Computed values

Formula  Symmetry  System  Method  Vacuum work function [eV]
tetragonal Ta2WB2 (100)  No. 127  18.2 Å thick film  WC  4.34